Simulation summary

## orthorhombic BN (boron nitride) (Fmm2), +4.5% shear deformation between [100] and [010]
evGW0@r²SCAN results
computed E_gap: 5.30 eV
experimental value: unstrained BN (phase not stated): band gap = 6.4 eV (300 K, indirect)

## orthorhombic AlRhNiZn (Imm2)
DFT-PBEsol results
DOS near EF (about ±0.4 eV): 0.415 states/eV per atom
largest normal-mode wavenumber at the simulation cell's Brillouin-zone center: 321.0 1/cm

## orthorhombic Na2Pt3Se4 (Fmmm)
PET-OMat-S (machine-learned potential) results
remark: doubtful: it relaxed to a cell whose proportions differ from the given one's by over 8%
lowest ω_opt(Γ) (< 0 if imaginary): -57.06 1/cm

## RbK3Zn2As2H2 (Pm)
DFT-PBEsol results
static dielectric constant: 10.5